PBEsol run on Au2Al, (110) slab, about 9 Å thick (remark: doubtful) finished: density of states within about 0.2 eV of the Fermi level = 0.253 states/eV per atom
r2SCAN+rVV10 run on PtNiSi(11-20) surface (space group P3m1), 7.8 Å film finished: density of states within about 0.2 eV of the Fermi level = 0.535 states/eV per atom
PBEsol run on CrSi2-type TaGe2(0001) surface, 9.0 Å film finished: density of states within about 0.2 eV of the Fermi level = 0.837 states/eV per atom
rev-vdW-DF2 run on MoReS2Te2 (space group Imm2), (110) surface, 15.3 Å film finished: density of states within about 0.2 eV of the Fermi level = 0.325 states/eV per atom
LDA run on HfZrN2 (space group P4/mmm), (110) surface, 9.1 Å film finished: density of states within about 0.2 eV of the Fermi level = 0.422 states/eV per atom
LDA run on Tl2VCS(11-20) surface (space group P-6m2), 6.9 Å film (remark: doubtful) finished: density of states within about 0.2 eV of the Fermi level = 0.503 states/eV per atom, spin polarisation near the Fermi level = 47.10 %
r2SCAN run on CoNiSi2(010) surface (space group Pmc2_1), 23.0 Å film finished: density of states within about 0.2 eV of the Fermi level = 0.341 states/eV per atom
PBEsol run on Ni2Ag3, (100) slab, about 8 Å thick, with Cu for the outermost Ag (remark: doubtful) finished: density of states within about 0.2 eV of the Fermi level = 0.892 states/eV per atom, spin polarisation near the Fermi level = -17.40 %